Compound; Space group; System; experiment; Theory; Result
BiIr2O7; Imma, No. 74; -; -; r2SCAN+rVV10; "ρ 9.29 g/cm^3; signed distance to the hull of all other phases (positive above) 61 meV per atom; atomisation energy per atom 4.67 eV/atom; total DOS at the Fermi energy 0.24 per eV per atom"
Mn13Si11N24; P-4, No. 81; -; -; DFT (r2SCAN); "ρ 4.43 g/cm^3; signed distance to the hull of all other phases (positive above) 20 meV per atom; atomisation energy per atom 5.33 eV/atom; total DOS at the Fermi energy 0.03 per eV per atom"
AlHf3N5; R-3m; -; -; DFT (r2SCAN); "ρ 9.61 g/cm^3; signed distance to the hull of all other phases (positive above) 145 meV per atom; atomisation energy per atom 6.86 eV/atom; total DOS at the Fermi energy 0.04 per eV per atom"
NiCoSnO5; P-1, No. 2; -; -; r2SCAN+U+rVV10; "ρ 5.73 g/cm^3; signed distance to the hull of all other phases (positive above) 179 meV per atom"
rock-salt indium(III) antimonide; Fm-3m, No. 225; spin polarisation off; "InSb (F-43m): cohesive energy = 128 kcal/mol (four-coordinate structure); InSb (cubic -43m, F-43m): density = 5770 kg/m³, or 5.77 g/cm³"; r2SCAN+rVV10; "ρ 7.08 g/cm^3; atomisation energy per atom 2.78 eV/atom; total DOS at the Fermi energy 0.591 per eV per atom"
C11b niobium disilicide; -; -; NbSi2 (hexagonal, P6222): density = 5.45 g/cm³; DFT (r2SCAN); "ρ 5.63 g/cm^3; signed distance to the hull of all other phases (positive above) 116 meV per atom; atomisation energy per atom 5.68 eV/atom; total DOS at the Fermi energy 0.28 per eV per atom"
ErYO2(SeO4); P21/c; -; -; r2SCAN+rVV10; "ρ 6.27 g/cm^3; signed distance to the hull of all other phases (positive above) -3 meV per atom"
Ag2Hg2GeO5; P-4; -; -; r2SCAN+rVV10; "ρ 8.51 g/cm^3; signed distance to the hull of all other phases (positive above) 40 meV per atom; atomisation energy per atom 3.38 eV/atom"
FeBi; P-1, No. 2; -; -; r2SCAN+rVV10; "ρ 9.23 g/cm^3; signed distance to the hull of all other phases (positive above) 68 meV per atom; atomisation energy per atom 3.67 eV/atom; total DOS at the Fermi energy 0.47 per eV per atom"
Berthollet's salt; I-42m, No. 121; -; KClO3 (P21/m): density = 2320 kg/m³, or 2.32 g/cm³ (298 K); DFT (r2SCAN); "ρ 2.31 g/cm^3; signed distance to the hull of all other phases (positive above) 80 meV per atom; atomisation energy per atom 2.97 eV/atom"
CuSe4S2Br2; P-1; -; -; r2SCAN+rVV10; "ρ 4.42 g/cm^3; signed distance to the hull of all other phases (positive above) 33 meV per atom; atomisation energy per atom 2.77 eV/atom"
AlBrF4; P21/c, No. 14; -; -; DFT (r2SCAN); "ρ 3.48 g/cm^3; signed distance to the hull of all other phases (positive above) 100 meV per atom; atomisation energy per atom 4.09 eV/atom"
YCu2Si; P63/mmc; -; -; DFT (r2SCAN); "ρ 6.13 g/cm^3; signed distance to the hull of all other phases (positive above) 81 meV per atom; atomisation energy per atom 4.61 eV/atom; total DOS at the Fermi energy 0.52 per eV per atom"
HfFe2Pt5; P4/mmm, No. 123; -; -; DFT (r2SCAN); "ρ 17.51 g/cm^3; signed distance to the hull of all other phases (positive above) 22 meV per atom; atomisation energy per atom 6.24 eV/atom; total DOS at the Fermi energy 0.36 per eV per atom"
Y5C3P; Cmcm, No. 63; -; -; DFT (r2SCAN); "ρ 4.92 g/cm^3; signed distance to the hull of all other phases (positive above) 5 meV per atom; atomisation energy per atom 5.96 eV/atom; total DOS at the Fermi energy 0.02 per eV per atom"
Li3NbO3; Pm, No. 6; -; -; DFT (r2SCAN); "ρ 4.34 g/cm^3; signed distance to the hull of all other phases (positive above) 61 meV per atom; atomisation energy per atom 5.09 eV/atom"
Cu3InO6; R-3m, No. 166; -; -; DFT (r2SCAN); "ρ 6.35 g/cm^3; signed distance to the hull of all other phases (positive above) 128 meV per atom; atomisation energy per atom 3.92 eV/atom; total DOS at the Fermi energy 0.24 per eV per atom"
VB4; Pnnm, No. 58; -; -; DFT (r2SCAN); "ρ 4.00 g/cm^3; signed distance to the hull of all other phases (positive above) 144 meV per atom; atomisation energy per atom 6.21 eV/atom; total DOS at the Fermi energy 0.31 per eV per atom"
CsAgI2; I4/mcm, No. 140; -; -; DFT (r2SCAN); "ρ 5.07 g/cm^3; signed distance to the hull of all other phases (positive above) 23 meV per atom; atomisation energy per atom 2.56 eV/atom"
In2RuVO8; P2/c, No. 13; -; -; DFT (r2SCAN); "ρ 6.24 g/cm^3; signed distance to the hull of all other phases (positive above) 36 meV per atom; atomisation energy per atom 5.00 eV/atom"
BaCoN; Pbcm, No. 57; -; -; DFT (r2SCAN); "ρ 5.65 g/cm^3; atomisation energy per atom 4.40 eV/atom"
LiYFe2Zr2N6; Cm, No. 8; -; -; DFT (r2SCAN); "ρ 5.19 g/cm^3; atomisation energy per atom 5.71 eV/atom"
KSrGeNbO6; F-43m, No. 216; -; -; DFT (r2SCAN); "ρ 5.47 g/cm^3; signed distance to the hull of all other phases (positive above) 40 meV per atom; atomisation energy per atom 5.61 eV/atom"
NdCuMnTe3; Cmcm, No. 63; -; -; DFT (r2SCAN); "ρ 6.85 g/cm^3; signed distance to the hull of all other phases (positive above) 62 meV per atom"
MgTeO3; R-3; -; -; r2SCAN+rVV10; "ρ 4.55 g/cm^3; atomisation energy per atom 4.51 eV/atom"
TiCu3P2; P2/m, No. 10; -; -; r2SCAN+rVV10; "ρ 6.06 g/cm^3; signed distance to the hull of all other phases (positive above) 26 meV per atom; atomisation energy per atom 4.55 eV/atom; total DOS at the Fermi energy 0.22 per eV per atom"
MnFeSi5; P21/m, No. 11; -; -; DFT (r2SCAN); "ρ 4.55 g/cm^3; signed distance to the hull of all other phases (positive above) 72 meV per atom; atomisation energy per atom 4.61 eV/atom; total DOS at the Fermi energy 0.30 per eV per atom"
Ba2GaO3; P21, No. 4; -; -; DFT (r2SCAN); "ρ 5.68 g/cm^3; signed distance to the hull of all other phases (positive above) 38 meV per atom; atomisation energy per atom 5.08 eV/atom"
InAl2TiO6; P-31m, No. 162; -; -; r2SCAN+U; "ρ 4.21 g/cm^3; signed distance to the hull of all other phases (positive above) 309 meV per atom"
Mg3(PO4)2·8H2O; C2/c, No. 15; -; density = 2.17 g/cm³ (monoclinic, 298 K); r2SCAN+rVV10; "ρ 2.22 g/cm^3; signed distance to the hull of all other phases (positive above) -5 meV per atom; atomisation energy per atom 4.31 eV/atom"
CuMn2WO6; P1; -; -; r2SCAN+U+rVV10; ρ 6.73 g/cm^3
Cs5KAsI3; C2/m, No. 12; -; -; DFT (r2SCAN); "ρ 3.58 g/cm^3; signed distance to the hull of all other phases (positive above) 24 meV per atom; atomisation energy per atom 2.31 eV/atom"